Calculated properties

HSE06 gives the (H_i + C_Si) complex in Si (charge 0, spin 1/2, about C3v symmetry, nucleus: Si with 1 H at 2.14 Å and 3 Si at 2.31 Å, with the most spin) a net spin on the atom (in its Voronoi cell) of 0.444 electrons, a net s spin on the atom (in its PAW sphere) of 0.017 electrons, a net p spin on the atom (in its PAW sphere) of 0.195 electrons and a net d spin on the atom (in its PAW sphere) of -0.001 electrons.